[DFT-PBEsol] ordered Al2Te1.5S1.5 (Cm): mixing energy relative to Al2S3 and Al2Te3 in the I41md structure = -24.94 meV atom⁻¹
[hybrid DFT (HSE06)] ordered Al2Te0.5S2.5 (Imm2): mixing energy relative to Al2S3 and Al2Te3 in the I41md structure = -11.48 meV atom⁻¹